rev-vdW-DF2 on r2SCAN+rVV10 geometries run on hydrogenated amorphous silicon carbonitride (SiCN:H) with 39% H (modelled as Si36N22C28H54), reaction Si-H + CH3OH → Si-OCH3 + H2 of one molecule with one Si-H bond, at one 1.49 Å bond picked for a low product, with the attacked Si bonded to 1 H, 1 N and 2 C, and the leaving H to 1 Si (remark: the same calculation in r2SCAN+rVV10 missed its lab check on reaction energies; the glass is a bond-switching model) finished: final-state energy relative to the free reactant molecule and pristine glass (by-product in the gas phase, negative if exoergic) = -1.21 eV
HSE06 run on α-quartz SiO2 (#154), B(Si)-N(O) associate, charge -1, spin 1/2, about C1 symmetry, nucleus: N with 1 B at 1.53 Å and 1 Si at 1.69 Å, part of the defect and with the most spin finished: isotropic hyperfine parameter A_iso of ¹⁴N = 25.7 MHz, axial part b of the ¹⁴N hyperfine interaction (A∥ = a_iso + 2b) = 40.0 MHz, ¹⁴N nuclear quadrupole coupling constant = 5.74 MHz, asymmetry of the EFG tensor = 0.68, net spin within the atom's Voronoi cell = 0.874 electrons, N_s↑ − N_s↓ in the atom's PAW sphere = 0.020 electrons
LDA run on Pca2₁ Hf0.5Zr0.5O2 with 6.25% Y on cation sites, compensated by vacancies on 1.56% of O sites, (001) film at +1% biaxial strain, one quasi-random Hf15Zr15Y2O63 cell, single domain, axis 1 the long one and 3 along the polarization as counted from fluorite (remark: not checked against measurements) finished: piezoelectric stress constant e33 = -1.75 C/m², piezoelectric stress constant e31 = -1.31 C/m², piezoelectric stress constant e32 = -1.48 C/m², piezoelectric stress constant e15 = -0.22 C/m², piezoelectric stress constant e24 = 0.64 C/m²
HSE06 run on Si-I, Cd(i), charge +1, spin 1/2, about Td symmetry, nucleus: Cd with 10 Si at 2.53 to 2.80 Å, part of the defect and with the most spin (remark: this charge is never the stable one; probably depends on the cell's size; the isotropic part lacks core polarization) finished: ¹¹¹Cd isotropic hyperfine coupling constant = -3663 MHz, axial hyperfine parameter b of ¹¹¹Cd (defined by A∥ = a + 2b) = 0.00 MHz
rev-vdW-DF2 run on Mo_3 cluster on graphene, lowest form found, unreacted with the surface (remark: the same calculation in r2SCAN+rVV10 missed its lab check) finished: E_b/n relative to isolated adatoms (positive = attractive) = 2.67 eV, binding energy of one atom to the rest of the adsorbed cluster, relative to an isolated adatom (positive if bound) = 3.84 eV, ΔE per atom relative to bulk metal = 3.70 eV, per-atom atomisation energy of the adsorbed cluster into gas-phase atoms, leaving the clean slab = 3.06 eV
LAK with a full core hole on r2SCAN geometries run on non-crystalline In–Ga–Zn oxide with [In]:[Ga]:[Zn] = 4:1:1, O atom (neighbours Ga at 1.94 Å (which has 4 O), Ga at 1.98 Å (3 O), In at 2.23 Å (6 O), In at 2.41 Å (5 O); 1.71 Å from the defect) at an O vacancy (charge 0; the missing O was bonded to 1 In and 2 Ga; nearest metals Ga at 1.4 Å, In at 1.9 Å, Ga at 2.0 Å, In at 3.5 Å and In at 3.6 Å) (remark: such values missed their lab check; a learned potential made the glass) finished: change in oxygen K-edge X-ray absorption onset energy from that of the same atom without the defect = 0.17 eV, O K-edge XAS spectral centroid relative to that of the same atom in the absence of the defect = -0.29 eV
ωB97M-V without VV10//ωB97X-D3(BJ) run on gaseous SbH2(NCO), name: dihydrido(isocyanato)antimony finished: μ_tot = 3.30 D
CCSD(T)//ωB97X-D3(BJ) run on gaseous GeClBr3, name: tribromochlorogermane (remark: not checked against measurements) finished: IP_ad = 10.47 eV, vertical electron affinity = 1.06 eV, adiabatic electron affinity (AEA) = 2.10 eV, vertical photodetachment energy of the anion = 3.33 eV
transition-state theory on r2SCAN+rVV10 run on Si36O75H6 model of amorphous SiO2 with a 1:6 OH-to-Si ratio, reaction Si-O + HF → Si-F + H-O of one molecule with one Si-O bond, at one 1.62 Å bond picked as typical, with the attacked Si bonded to 4 O, and the leaving O to 2 Si at an angle of 142° to the bond (remark: not checked against measurements; the glass is a bond-switching model; no tunnelling or back reaction) finished: log10 prefactor (s⁻¹, incl. ZPE term, 900 °C) = 12.7
PBE0-D3(BJ) run on the gas-phase reaction Rh(EtCp)(cod) → Rh(cod) + EtCp, cod: 1,5-cyclooctadiene (remark: not checked against measurements) finished: heat of reaction, ΔH, at 298 K = 377.4 kJ/mol, reaction entropy at 298 K and 1 bar = 219 J/(mol K)
PBEsol ΔSCF on r2SCAN geometries run on beta-Si3N4, Ge(Si)-P(Si) associate, charge +1, atom: P with 4 N at 1.64 to 1.66 Å, part of the defect (remark: such values missed their lab check, which had only other elements) finished: P 2p XPS chemical shift vs. P on the Si site (q = +1) = -0.05 eV
BEEF-vdW on rev-vdW-DF2 geometries run on bare monoclinic ZrO2(-111), ordered monolayer of the phosphonic acid C6H7O3P (R-PO(OH)2 → RPO3H* + H*, R = phenyl, H* on a surface anion), 2.25 molecules per nm², 1 per cell (remark: not checked against measurements; protons moved, so the layer isn't quite the equation's product) finished: monolayer formation energy per molecule from the uncoated substrate and the vapor (negative values favorable) = -2.96 eV
ωB97M-V/SMD//B3LYP-D4 run on the transition state in the aqueous oxidation of the Si-Si bond of SiH(SiH3)2-SiH3 (a cluster model of silicon) by Cl2, 3 further explicit waters, etchant at 1 mol/L, one-step oxidation; at this point: Si-Cl forms, Si-O forms, Si-Si breaks, Cl-Cl breaks and H transfer finished: Wiberg bond index of the Si–Si bond to the leaving group = 0.82, net atomic charge of the silicon centre from intrinsic atomic orbitals = -0.08 e, IAO charge on the leaving Si = 0.51 e, Wiberg bond order (WBO) of the forming silicon–chlorine bond = 0.17
r2SCAN + Boltzmann transport with a constant mean free path run on PdBa (#63), r2SCAN structure, axes a < c < b (remark: not checked against measurements) finished: transverse Lorentz-force magnetoresistance Δρ/ρ (mean over three axes, B × MFP = 100 T nm) = 7.0 %, transverse Lorentz-force magnetoresistance Δρ/ρ (mean over three axes, B × MFP = 1000 T nm) = 160 %, three-axis-averaged longitudinal orbital magnetoresistance at Bλ = 100 T·nm = 2.4 %, three-axis-averaged longitudinal orbital magnetoresistance at Bλ = 1000 T·nm = 25 %
r2SCAN+rVV10 on rescaled rev-vdW-DF2 geometries run on W in place of one Co atom 0.1 Å below the Co/Si-terminated CoSi(100) surface (remark: the same calculation in rev-vdW-DF2 missed its lab check on pure metals; the slab may have a lower magnetic state) finished: solute segregation energy (zero at the corresponding site 4.3 Å deep, negative where this site is more stable) = -0.56 eV
r2SCAN run on amorphous In-Ga-Zn oxide (In:Ga:Zn = 2:2:1), Ga atom (bonded to 4 O; 2.61 Å from the defect) at interstitial H (charge +1; as a hydroxyl; nearest metals In at 2.3 Å, Ga at 2.6 Å, In at 2.6 Å, In at 2.7 Å and Ga at 2.9 Å) (remark: not checked against measurements; a learned potential made the glass; without the cell's charged background, about 0.2 eV higher per unit of positive charge; with the core hole its sign may differ) finished: initial-state Ga 1s core-level binding energy shift relative to the Ga average in the defect-free film = 0.04 eV, Ga 1s BE shift (initial state only, same atom, defective minus pristine) = 0.00 eV
transition-state theory on r2SCAN+rVV10 run on clean tungsten (110) surface, dichlorobis(cyclopentadienyl)hafnium adsorbed on a full inhibitor layer of acetic acid (bound by AcOH → C2H3O2* + ½ H2; 7.4 per nm²), less one molecule per cell,, 1.48 nm² cell, gas at 10 Pa (remark: not checked against measurements; with estimated vibrations) finished: log₁₀ of the equilibrium fractional surface coverage of the undissociated molecule at 250 °C, reactions excluded = -10.5
r2SCAN+rVV10 run on polar orthorhombic (Pca2_1) HfO2, Y on 6.25% of cation sites, Si on 3.12% of cation sites, compensating O vacancies on 1.56% of O sites, stress-free, one quasi-random Hf29Y2SiO63 cell finished: effective coordination number of yttrium = 6.7, mean bond distance of Y to its bonded neighbours = 2.258 angstrom, effective coordination number of hafnium = 6.6, mean bond distance of Hf to its bonded neighbours = 2.125 angstrom, effective coordination number of silicon = 4.0, mean bond distance of Si to its bonded neighbours = 1.678 angstrom
RPBE//rev-vdW-DF2 run on elementary step MoCl4(ads) + Si(ads) → MoCl3(ads) + SiCl(ads) on the Si-terminated (110) surface of Mo3Si (remark: this method puts whole depositions too far uphill) finished: ΔE of reaction with adsorbates at infinite separation = -0.55 eV
HISS + one-dimensional multiphonon theory with HSE06 coupling run on zincblende GaP, O(P), net spin 1 μB at charge 0 and 0 μB at charge -1 (remark: one vibration describes it poorly; from an extrapolated curve; other routes probably dominate; such values missed their lab check badly, and real capture can be far faster) finished: σ_p (direct multiphonon, 300 K, q = -1) = 3.9e-16 cm²
RPBE on r2SCAN geometries run on Ir (Fm-3m), Mg on Ir's site at the top of the slip by 1/6[11-2] on (111) (remark: not checked against measurements) finished: ΔE_seg (site adjacent to the fault plane, nearest position, negative = segregation favored) = -0.156 eV
ωB97M-V without VV10//ωB97X-D3(BJ) run on gaseous HfF4(PMe3), name: tetrafluoro(trimethylphosphine)hafnium (remark: not checked against measurements) finished: isotropic static electronic polarizability = 14.7 Å3
r2SCAN+rVV10 run on one Pt atom on suspended single-layer 1H-MoTe2 with two vertically aligned Te vacancies, one per face, where it lands, in a periodic sheet of 61 atoms finished: highest occupied molecular orbital (HOMO) energy with respect to the vacuum on the atom's side of the sheet = -5.02 eV, ε_LUMO relative to E_vac on the atom's side = -3.96 eV
r2SCAN run on 4H-SiC, Be(Si), in its lowest form at each charge (remark: the spin is unsure; not checked against measurements) finished: minimum principal component of the elastic dipole tensor for q = 0 (positive = expansive) = -3.6 eV, middle principal value of the elastic dipole tensor P_ij at q = 0 (positive = expands the crystal) = -3.6 eV, P_1 in the 0 charge state (elastic dipole principal values ordered P_1 ≥ P_2 ≥ P_3, positive for dilatation of the crystal) = 3.5 eV